We ran rev-vdW-DF2//r2SCAN+rVV10 on the reaction O-Mn(EtCp)* + H2 → O-MnH* + EtCpH (co-reactant's ligand exchange; following O-H* + Mn(EtCp)2 → O-Mn(EtCp)* + EtCpH; the grafted Mn is bonded to one O and one OH of the surface) on α-cristobalite SiO$_2$(101) with 4.9 single Si-OH groups per nm² (surface cell area 1.63 nm²) (remark: r2SCAN+rVV10 missed its lab check on barriers) and found that its surface reaction barrier from the adsorbed reactant, E$_{act}$ is 1.04 eV, its saddle-point energy relative to the separated reactants is 1.00 eV, its ΔE‡_rev (adsorbed products) is 0.59 eV and its ΔE‡_overall, largest rise from any state to a subsequent one, desorption step included is 1.26 eV.